Computed values

CHBr + I channel of gas-phase CHBrI dissociation / B2GP-PLYP-D3(BJ)//ωB97X-D3(BJ) (remark: not checked against measurements; a ground state's spin is unsure) / bond cleavage energy at 0 K 2.47 eV
the gas-phase dissociation SiMe2(SMe) → SiMe2 + SMe / B2GP-PLYP-D3(BJ)//ωB97X-D3(BJ) (remark: not checked against measurements) / bond cleavage energy at 0 K 2.73 eV